r²SCAN+rVV10 predicts that KAg2IBr8 (P-1) has an energy of formation of -0.45 eV per atom.

r²SCAN+U gives CePaMoO6 (P-31c) an energy of formation of -3.24 eV per atom.

r²SCAN+rVV10 predicts that FrK2TaPo4 (I-42m) has an energy of formation of -0.67 eV per atom.

r2SCAN gives half-Heusler LuAuSn an energy of formation of -0.88 eV per atom.

r2SCAN predicts that MgZr2Ir9 (P4/mmm) has an energy of formation of -0.57 eV per atom.

r²SCAN+U predicts that Cr2GeO4F2 (Pnma) has an energy of formation of -2.46 eV per atom.

r2SCAN predicts that Zr6VSb2 (P-62m) has an energy of formation of -0.49 eV per atom.

r2SCAN predicts that CaCu3Ga2Nb2O12 (Pn-3) has an energy of formation of -2.11 eV per atom.

r2SCAN gives LaYAgIn (F-43m) an energy of formation of -0.46 eV per atom.

r²SCAN+rVV10 predicts that β-Se2Br2 has an energy of formation of -0.09 eV per atom.

r2SCAN gives Zr3NiAl3Si2 (P-62m) an energy of formation of -0.75 eV per atom.

r2SCAN gives Sr6MgAg2 (Immm) an energy of formation of -0.14 eV per atom.

r2SCAN gives SrCuGe (P-6m2) an energy of formation of -0.46 eV per atom.

r2SCAN predicts that Mg2Ag9Ga (P4/mmm) has an energy of formation of -0.08 eV per atom.

r2SCAN gives La2YRu (Cmcm) an energy of formation of -0.19 eV per atom.

r2SCAN gives RhPdP (P4/nmm) an energy of formation of -0.69 eV per atom.

r2SCAN gives Sc5Ni (C2/m) an energy of formation of -0.11 eV per atom.

r2SCAN predicts that NbRh2Ir (P4/mmm) has an energy of formation of -0.61 eV per atom.

r2SCAN predicts that Ba2AgO4 (I4/mmm) has an energy of formation of -1.77 eV per atom.

r2SCAN predicts that NdPtSi (I4_1md) has an energy of formation of -1.24 eV per atom.

r2SCAN predicts that Sn3P4 (C2/m) has an energy of formation of 0.04 eV per atom.

r2SCAN gives Co2NiZn8 (Immm) an energy of formation of -0.03 eV per atom.

r2SCAN predicts that Eu2Pb (Pnma) has an energy of formation of -0.69 eV per atom.

r2SCAN gives La2CePuN4 (P2/m) an energy of formation of -1.58 eV per atom.